| Compound | Space group | System | Functional | Remark | Result |
|---|---|---|---|---|---|
| tetragonal Mn₂Fe | I4/mmm, No. 139 | (101)-oriented surface | r²SCAN | - | E_surf 1.98 J/m2 |
| tetragonal GaTi₈N₄ | I4/m, No. 87 | - | r²SCAN+DMFT at 600 K | - | magnetic-ion character at the poorer band edge in DMFT, set to 0 if gapless or if a wide band determines the gap 0.00 % |
| tetragonal TiNiPt₆ | P4/mmm, No. 123 | (112)-oriented surface | r²SCAN | - | E_surf 1.94 J/m2 |
| tetragonal In₂TeS₄ | I-4, No. 82 | - | r²SCAN+rVV10 | - | formation energy -0.33 eV per atom |
| Eu2IrGa3 | P63/mmc | - | r²SCAN | the magnetic order is undecided | magnetic moment 0.00 μ_B/atom |
| cubic TiCo₇ | Fm-3m, No. 225 | - | PBEsol | - | atomic volume 10.8 Å^3/atom |
| tetragonal Sr₂NiIrO₆ | I4/m, No. 87 | - | r²SCAN | - | formation energy -1.93 eV per atom |
| orthorhombic ordered PbZr₀.₄Ti₀.₆O₃ | Pmm2, No. 25 | - | PBEsol | - | atomic volume 13.4 Å^3/atom |
| YCuAl | P-62m | (10-10) surface | r²SCAN | - | workfunction 3.09 eV |
| CaZrGeO5 | P-1 | - | G0W0 with the Bethe-Salpeter equation (from r²SCAN) | - | calculated Eg^opt (G0W0+BSE) 5.76 eV; G0W0-BSE energy of the first direct exciton 5.82 eV; calculated binding energy of the exciton associated with the optical gap 0.68 eV |
| monoclinic Mn₂Fe₃Ga₃ | C2/m, No. 12 | - | r²SCAN | - | formation energy -0.11 eV per atom |
| rhombohedral BiAl(BO₃)₂ | R-3, No. 148 | - | r²SCAN | - | first-step weight loss due to O₂ release 2.3 % |